{"compound": "monoclinic Ga2AlLi3S3Se3", "space_group": "Cm", "method": "r2SCAN+D3(BJ)", "density [g/cm³]": 4.170, "average nearest-neighbour interatomic distance [Å]": 2.510, "lattice parameter a [Å]": 6.237, "b-axis lattice constant [Å]": 10.80, "length of lattice vector c [Å]": 6.495, "conventional unit-cell parameter β [°]": 108.7}